Relaxed structures from a DFT study of interstitial Ge at the perfect 60° dislocation in Si (Fd-3m)

They can include metastable forms and reference structures, such as a clean host or a free molecule. Learned potentials proposed many of the starting structures, and made any amorphous part.

The defect in the dipole's cell (GeSi576), relaxed in r2SCAN:
577
Lattice="18.2425 -18.9558 -1.0481 21.6862 18.9558 0.6063 0 0 15.3992" pbc="T T T"
Si 23.861 -0.41 -0.166
Si 17.626 -2.762 -0.056
Si 26.009 0.449 -0.139
Si 19.823 -16.202 0.006
Si 22.107 -15.406 0.021
Si 15.476 -3.598 0.009
Si 22.103 -3.563 -0.025
Si 24.313 -2.753 -0.005
Si 15.477 -15.428 0.055
Si 15.636 -13.077 0.128
Si 22.271 -13.039 0.071
Si 24.543 -12.279 0.115
Si 17.842 -12.25 0.085
Si 17.889 -9.891 0.106
Si 24.587 -9.888 0.114
Si 20.1 -9.087 0.084
Si 13.499 -6.833 0.144
Si 20.047 -6.724 0.055
Si 26.83 -6.678 0.137
Si 15.64 -5.951 0.087
Si 22.258 -5.929 0.057
Si 11.298 -3.181 0.143
Si 13.54 -9.151 0.172
Si 26.84 -9.093 0.176
Si 29.078 -5.808 0.228
Si 29.071 -3.356 0.152
Si 11.341 -9.883 0.337
Si 10.893 -0.933 0.331
Si 31.498 -2.638 0.358
Si 9.126 -6.146 0.477
Si 38.801 -0.427 0.512
Si 32.196 -0.304 0.473
Si 34.488 0.419 0.5
Si 6.911 -6.789 0.596
Si 9.143 -3.86 0.585
Si 34.938 2.749 0.714
Si 4.99 -2.747 0.752
Si 30.805 3.841 0.914
Si 33.028 6.766 0.875
Si 5.436 -0.412 0.967
Si 7.71 0.309 1.037
Si 1.149 0.411 0.972
Si 30.813 6.127 0.998
Si 8.401 2.618 1.134
Si 28.597 9.861 1.129
Si 28.679 3.067 1.27
Si 10.842 3.288 1.345
Si 10.841 5.741 1.301
Si 26.463 6.76 1.274
Si 13.085 9.057 1.324
Si 26.41 9.093 1.273
Si 24.301 13.065 1.341
Si 17.675 5.912 1.434
Si 24.302 5.927 1.381
Si 13.093 6.632 1.365
Si 19.887 6.709 1.428
Si 19.835 9.073 1.399
Si 15.339 9.863 1.378
Si 22.046 9.877 1.37
Si 22.094 12.236 1.391
Si 15.384 12.26 1.378
Si 17.659 13.022 1.414
Si 24.457 15.416 1.414
Si 29.097 0.824 1.504
Si 15.622 2.724 1.499
Si 22.309 2.741 1.536
Si 17.829 3.547 1.516
Si 24.458 3.575 1.468
Si 17.829 15.391 1.463
Si 20.116 16.188 1.473
Si 13.975 -0.459 1.678
Si 20.539 -0.417 1.73
Si 16.113 0.387 1.668
Si 22.718 0.399 1.737
Si 18.754 -15.401 1.94
Si 18.753 -3.57 1.885
Si 14.376 -2.809 1.929
Si 20.937 -2.764 1.877
Si 27.148 -0.319 1.875
Si 16.515 -16.236 1.961
Si 18.927 -13.041 2
Si 21.166 -12.241 1.997
Si 21.216 -9.874 2.009
Si 16.797 -9.096 2.037
Si 23.454 -9.088 2.028
Si 16.737 -6.744 2.013
Si 23.413 -6.708 1.995
Si 18.921 -5.929 1.972
Si 25.648 -5.899 2.036
Si 12.364 -3.908 2.047
Si 25.534 -3.516 1.956
Si 27.773 -2.635 2.025
Si 14.584 -12.257 2.065
Si 14.614 -9.922 2.093
Si 27.973 -9.929 2.12
Si 12.434 -6.191 2.121
Si 30.228 -6.647 2.161
Si 10.236 -9.165 2.299
Si 32.51 -5.882 2.252
Si 32.634 -3.49 2.286
Si 34.982 -2.759 2.347
Si 10.229 -6.865 2.363
Si 35.485 -0.426 2.429
Si 37.762 0.383 2.445
Si 31.263 0.704 2.401
Si 5.864 -5.966 2.543
Si 8.124 -2.954 2.544
Si 5.938 -3.639 2.643
Si 33.98 3.625 2.675
Si 10.845 -0.899 2.776
Si 31.781 2.956 2.784
Si 34.066 5.953 2.773
Si 2.192 -0.398 2.895
Si 4.48 0.405 2.935
Si 8.568 -0.672 2.958
Si 4.954 2.741 2.993
Si 29.714 6.827 2.966
Si 29.696 9.13 3.027
Si 7.3 3.462 3.061
Si 7.419 5.853 3.097
Si 27.554 6.02 3.203
Si 9.708 6.594 3.204
Si 11.965 9.885 3.24
Si 25.318 9.911 3.194
Si 25.348 12.244 3.242
Si 12.149 2.623 3.325
Si 27.654 3.689 3.289
Si 14.284 5.875 3.311
Si 16.518 6.693 3.346
Si 23.194 6.725 3.305
Si 16.479 9.073 3.312
Si 23.138 9.079 3.284
Si 18.717 9.861 3.323
Si 18.769 12.23 3.335
Si 21.01 13.03 3.326
Si 25.555 2.788 3.413
Si 14.395 3.493 3.387
Si 21.174 3.556 3.441
Si 21.009 5.915 3.355
Si 21.188 15.39 3.386
Si 23.432 16.221 3.365
Si 12.688 0.304 3.505
Si 18.991 2.747 3.462
Si 17.223 -0.424 3.635
Si 19.387 0.4 3.628
Si 23.879 -0.405 3.71
Si 22.102 -3.561 3.825
Si 17.634 -2.767 3.801
Si 26.027 0.475 3.753
Si 19.821 -16.199 3.855
Si 15.479 -15.43 3.903
Si 22.104 -15.396 3.869
Si 22.271 -13.031 3.92
Si 17.844 -12.252 3.935
Si 20.1 -9.087 3.933
Si 20.046 -6.723 3.902
Si 15.64 -5.956 3.943
Si 22.258 -5.928 3.906
Si 15.488 -3.601 3.854
Si 11.22 -3 3.856
Si 24.315 -2.749 3.85
Si 15.636 -13.076 3.971
Si 24.545 -12.269 3.962
Si 17.889 -9.891 3.955
Si 24.592 -9.876 3.962
Si 26.848 -9.08 4.025
Si 13.512 -6.87 4.048
Si 26.838 -6.655 3.984
Si 29.081 -3.32 4.002
Si 13.545 -9.18 4.051
Si 29.092 -5.771 4.05
Si 11.339 -9.901 4.193
Si 31.517 -2.649 4.209
Si 9.136 -6.097 4.315
Si 32.144 -0.33 4.288
Si 6.921 -6.756 4.438
Si 9.135 -3.799 4.409
Si 38.8 -0.43 4.36
Si 34.453 0.406 4.355
Si 5.015 -2.748 4.616
Si 34.941 2.738 4.566
Si 33.019 6.748 4.732
Si 1.131 0.416 4.812
Si 30.806 3.797 4.773
Si 5.537 -0.424 4.856
Si 30.804 6.093 4.855
Si 7.881 0.288 4.975
Si 8.434 2.624 4.995
Si 28.599 9.892 4.973
Si 26.428 6.847 5.092
Si 26.396 9.16 5.104
Si 10.857 3.295 5.204
Si 10.848 5.745 5.157
Si 24.294 5.945 5.228
Si 13.1 6.63 5.221
Si 13.09 9.051 5.181
Si 19.834 9.073 5.247
Si 15.343 9.861 5.231
Si 22.046 9.88 5.215
Si 22.096 12.24 5.24
Si 15.389 12.255 5.231
Si 24.308 13.06 5.19
Si 15.61 2.725 5.345
Si 28.717 2.969 5.259
Si 24.445 3.591 5.32
Si 17.671 5.91 5.284
Si 19.885 6.708 5.276
Si 17.663 13.018 5.264
Si 17.832 15.385 5.313
Si 24.473 15.415 5.271
Si 20.116 16.185 5.321
Si 22.298 2.753 5.381
Si 17.824 3.542 5.365
Si 13.843 -0.502 5.5
Si 16.009 0.377 5.501
Si 20.535 -0.416 5.574
Si 22.692 0.409 5.574
Si 18.758 -3.572 5.74
Si 20.94 -2.762 5.729
Si 27.234 -0.326 5.71
Si 16.518 -16.233 5.812
Si 18.758 -15.402 5.794
Si 21.168 -12.241 5.849
Si 23.414 -6.707 5.845
Si 18.928 -5.931 5.823
Si 12.291 -3.737 5.81
Si 25.536 -3.511 5.809
Si 14.378 -2.81 5.766
Si 18.929 -13.042 5.852
Si 14.598 -12.273 5.92
Si 21.217 -9.873 5.86
Si 16.802 -9.095 5.888
Si 23.455 -9.086 5.879
Si 16.745 -6.741 5.864
Si 12.387 -6.061 5.937
Si 25.649 -5.893 5.888
Si 27.783 -2.642 5.878
Si 14.631 -9.948 5.953
Si 27.974 -9.918 5.97
Si 30.227 -6.614 6.005
Si 10.24 -9.141 6.139
Si 32.518 -5.875 6.104
Si 32.643 -3.487 6.142
Si 10.221 -6.839 6.202
Si 34.991 -2.759 6.197
Si 31.378 0.659 6.25
Si 35.495 -0.426 6.27
Si 37.772 0.384 6.295
Si 5.88 -5.954 6.399
Si 8.186 -2.949 6.418
Si 29.091 0.888 6.382
Si 5.982 -3.625 6.508
Si 34.007 3.628 6.531
Si 31.82 2.944 6.631
Si 34.077 5.954 6.625
Si 2.169 -0.399 6.723
Si 4.439 0.415 6.743
Si 4.951 2.746 6.834
Si 29.708 6.857 6.802
Si 8.771 -0.726 6.915
Si 7.299 3.478 6.901
Si 7.419 5.865 6.942
Si 29.7 9.156 6.867
Si 27.502 6.176 7.02
Si 27.572 3.892 7.059
Si 9.708 6.603 7.052
Si 23.137 9.093 7.133
Si 11.963 9.905 7.083
Si 25.319 9.924 7.054
Si 25.358 12.256 7.098
Si 12.153 2.593 7.185
Si 25.559 2.8 7.244
Si 14.394 3.482 7.243
Si 14.284 5.866 7.166
Si 21.009 5.92 7.206
Si 16.517 6.689 7.199
Si 23.19 6.742 7.151
Si 16.479 9.07 7.164
Si 18.718 9.858 7.174
Si 18.768 12.227 7.187
Si 21.008 13.026 7.177
Si 21.181 15.386 7.235
Si 23.42 16.218 7.208
Si 18.99 2.75 7.312
Si 21.172 3.559 7.292
Si 12.755 0.279 7.43
Si 17.211 -0.419 7.453
Si 23.824 -0.399 7.532
Si 19.383 0.402 7.463
Si 25.963 0.453 7.539
Si 17.624 -2.761 7.643
Si 19.828 -16.202 7.708
Si 22.112 -15.403 7.722
Si 15.476 -3.596 7.709
Si 22.105 -3.558 7.675
Si 24.314 -2.736 7.699
Si 15.49 -15.43 7.761
Si 15.641 -13.079 7.83
Si 22.276 -13.034 7.772
Si 24.549 -12.27 7.815
Si 17.846 -12.249 7.786
Si 17.892 -9.889 7.806
Si 24.595 -9.875 7.814
Si 20.102 -9.085 7.784
Si 13.5 -6.829 7.843
Si 20.049 -6.721 7.755
Si 26.842 -6.645 7.836
Si 15.641 -5.948 7.788
Si 22.26 -5.924 7.757
Si 11.299 -3.176 7.842
Si 13.542 -9.147 7.871
Si 26.85 -9.073 7.876
Si 29.094 -5.752 7.906
Si 29.093 -3.295 7.863
Si 11.343 -9.874 8.035
Si 10.893 -0.929 8.032
Si 31.539 -2.625 8.061
Si 9.128 -6.138 8.177
Si 38.812 -0.428 8.216
Si 32.234 -0.316 8.166
Si 34.511 0.398 8.22
Si 6.912 -6.775 8.295
Si 9.144 -3.853 8.284
Si 34.959 2.734 8.42
Si 4.989 -2.748 8.452
Si 30.804 3.855 8.581
Si 33.029 6.777 8.57
Si 5.434 -0.413 8.666
Si 7.709 0.309 8.737
Si 1.157 0.409 8.673
Si 30.814 6.14 8.686
Si 29.054 0.931 8.832
Si 8.4 2.618 8.834
Si 28.594 9.878 8.826
Si 28.64 3.184 8.96
Si 10.843 3.288 9.045
Si 10.842 5.742 9.001
Si 26.417 6.858 8.975
Si 13.086 9.061 9.026
Si 26.388 9.165 8.974
Si 24.303 13.061 9.043
Si 24.441 3.607 9.147
Si 17.676 5.915 9.136
Si 24.285 5.956 9.074
Si 13.095 6.634 9.066
Si 19.888 6.711 9.129
Si 19.836 9.075 9.1
Si 15.342 9.864 9.082
Si 22.047 9.879 9.07
Si 22.094 12.238 9.092
Si 15.388 12.259 9.087
Si 17.664 13.02 9.117
Si 24.457 15.414 9.115
Si 15.623 2.724 9.2
Si 22.3 2.754 9.232
Si 17.83 3.549 9.218
Si 17.834 15.388 9.169
Si 20.121 16.186 9.176
Si 13.975 -0.456 9.38
Si 20.529 -0.411 9.433
Si 16.113 0.388 9.372
Si 22.702 0.412 9.436
Si 27.203 -0.27 9.49
Si 18.761 -15.399 9.644
Si 18.754 -3.567 9.584
Si 14.377 -2.806 9.629
Si 20.937 -2.758 9.575
Si 16.525 -16.236 9.667
Si 18.932 -13.038 9.7
Si 21.17 -12.237 9.697
Si 21.221 -9.868 9.708
Si 16.797 -9.096 9.736
Si 23.459 -9.078 9.728
Si 16.738 -6.742 9.713
Si 23.422 -6.696 9.693
Si 18.922 -5.927 9.671
Si 25.656 -5.877 9.737
Si 12.365 -3.904 9.746
Si 25.547 -3.488 9.657
Si 27.787 -2.59 9.728
Si 14.581 -12.258 9.762
Si 14.613 -9.922 9.792
Si 27.974 -9.921 9.819
Si 12.437 -6.185 9.82
Si 30.224 -6.613 9.858
Si 10.24 -9.152 9.997
Si 32.514 -5.868 9.959
Si 32.633 -3.476 10.001
Si 31.161 0.714 9.989
Si 10.232 -6.854 10.062
Si 34.986 -2.756 10.052
Si 35.512 -0.428 10.137
Si 5.864 -5.964 10.247
Si 8.124 -2.952 10.246
Si 37.779 0.382 10.153
Si 5.937 -3.638 10.345
Si 31.766 2.944 10.444
Si 33.969 3.618 10.357
Si 10.845 -0.898 10.477
Si 34.062 5.948 10.463
Si 2.195 -0.402 10.599
Si 4.482 0.404 10.637
Si 8.567 -0.671 10.658
Si 4.956 2.741 10.694
Si 29.715 6.854 10.651
Si 29.7 9.151 10.721
Si 7.301 3.464 10.761
Si 7.421 5.855 10.796
Si 27.606 3.836 10.928
Si 27.527 6.132 10.876
Si 9.71 6.598 10.902
Si 11.961 9.906 10.932
Si 25.313 9.925 10.919
Si 12.149 2.623 11.025
Si 14.286 5.876 11.011
Si 16.52 6.693 11.049
Si 23.191 6.731 11.011
Si 16.48 9.073 11.016
Si 23.136 9.084 10.989
Si 18.72 9.86 11.027
Si 18.77 12.229 11.04
Si 25.345 12.253 10.955
Si 21.012 13.028 11.03
Si 25.546 2.845 11.084
Si 14.396 3.493 11.088
Si 21.174 3.559 11.144
Si 21.007 5.918 11.06
Si 21.189 15.388 11.09
Si 23.434 16.217 11.07
Si 12.687 0.305 11.207
Si 18.992 2.749 11.164
Si 17.225 -0.423 11.339
Si 19.389 0.403 11.335
Si 23.902 -0.379 11.388
Si 26.046 0.544 11.37
Si 22.109 -3.548 11.52
Si 17.635 -2.766 11.501
Si 24.323 -2.729 11.547
Si 19.824 -16.198 11.558
Si 15.473 -15.424 11.599
Si 22.106 -15.396 11.57
Si 22.273 -13.03 11.62
Si 17.844 -12.248 11.633
Si 20.103 -9.082 11.631
Si 20.052 -6.716 11.6
Si 15.641 -5.955 11.643
Si 22.265 -5.918 11.604
Si 15.489 -3.6 11.554
Si 11.22 -2.999 11.556
Si 15.635 -13.071 11.668
Si 24.546 -12.268 11.661
Si 17.891 -9.888 11.654
Si 24.592 -9.875 11.661
Si 13.545 -9.179 11.749
Si 26.848 -9.077 11.724
Si 13.513 -6.869 11.747
Si 26.838 -6.652 11.684
Si 29.075 -3.302 11.704
Si 29.085 -5.755 11.757
Si 11.34 -9.898 11.888
Si 31.491 -2.618 11.91
Si 32.094 -0.283 11.916
Si 9.136 -6.097 12.016
Si 34.435 0.423 12.032
Si 6.922 -6.758 12.141
Si 9.135 -3.799 12.11
Si 38.807 -0.431 12.067
Si 5.015 -2.749 12.319
Si 34.934 2.745 12.253
Si 30.789 3.818 12.42
Si 33.02 6.751 12.42
Si 1.135 0.416 12.516
Si 29.176 0.695 12.474
Si 30.803 6.109 12.536
Si 5.538 -0.425 12.558
Si 7.881 0.287 12.676
Si 8.434 2.624 12.695
Si 28.601 9.889 12.677
Si 28.686 2.971 12.772
Si 26.436 6.838 12.823
Si 26.4 9.153 12.825
Si 10.857 3.296 12.903
Si 10.848 5.746 12.855
Si 24.297 5.946 12.933
Si 13.098 6.635 12.916
Si 13.087 9.06 12.875
Si 15.341 9.865 12.932
Si 22.048 9.877 12.923
Si 22.097 12.237 12.945
Si 15.384 12.26 12.937
Si 24.308 13.059 12.905
Si 15.611 2.724 13.046
Si 24.447 3.592 13.02
Si 17.672 5.908 12.986
Si 19.886 6.706 12.982
Si 19.835 9.072 12.952
Si 17.66 13.019 12.968
Si 17.829 15.385 13.018
Si 24.474 15.414 12.979
Si 20.114 16.184 13.024
Si 22.302 2.754 13.083
Si 17.826 3.54 13.068
Si 13.842 -0.505 13.2
Si 16.009 0.375 13.203
Si 20.558 -0.412 13.273
Si 22.724 0.413 13.274
Si 18.762 -3.571 13.438
Si 20.944 -2.761 13.427
Si 27.223 -0.334 13.376
Si 16.51 -16.232 13.507
Si 18.752 -15.402 13.492
Si 18.925 -13.042 13.55
Si 21.165 -12.243 13.548
Si 23.411 -6.713 13.544
Si 18.931 -5.929 13.522
Si 12.29 -3.741 13.51
Si 25.527 -3.527 13.503
Si 14.376 -2.813 13.466
Si 14.593 -12.273 13.616
Si 21.214 -9.876 13.558
Si 16.801 -9.095 13.586
Si 23.452 -9.092 13.578
Si 16.747 -6.74 13.563
Si 12.384 -6.067 13.637
Si 25.645 -5.908 13.59
Si 27.775 -2.667 13.588
Si 14.629 -9.947 13.651
Si 27.973 -9.921 13.668
Si 30.217 -6.619 13.71
Si 10.237 -9.154 13.839
Si 32.504 -5.862 13.803
Si 32.627 -3.465 13.836
Si 10.218 -6.849 13.901
Si 34.979 -2.748 13.896
Si 31.323 0.749 13.892
Si 35.473 -0.415 13.952
Si 37.758 0.386 13.99
Si 5.881 -5.959 14.102
Si 8.186 -2.952 14.119
Si 5.982 -3.629 14.21
Si 33.984 3.63 14.214
Si 31.771 3.002 14.323
Si 34.07 5.955 14.319
Si 2.171 -0.397 14.426
Si 4.44 0.416 14.445
Si 4.953 2.746 14.535
Si 29.714 6.832 14.501
Si 8.771 -0.728 14.616
Si 7.3 3.478 14.601
Si 7.418 5.864 14.641
Si 29.697 9.136 14.568
Si 27.625 3.729 14.728
Si 27.543 6.047 14.704
Ge 29.375 -0.375 14.828
Si 9.708 6.602 14.75
Si 23.142 9.083 14.84
Si 11.962 9.904 14.779
Si 25.328 9.906 14.775
Si 25.363 12.244 14.809
Si 12.152 2.591 14.884
Si 25.554 2.777 14.946
Si 14.393 3.483 14.941
Si 14.282 5.868 14.863
Si 21.014 5.915 14.91
Si 16.515 6.688 14.898
Si 23.198 6.73 14.862
Si 16.477 9.069 14.863
Si 18.715 9.858 14.875
Si 18.767 12.226 14.888
Si 21.007 13.025 14.878
Si 21.181 15.385 14.936
Si 23.418 16.222 14.91
Si 18.995 2.747 15.013
Si 21.179 3.554 14.997
Si 12.753 0.277 15.129
Si 17.218 -0.42 15.151
Si 19.393 0.399 15.161
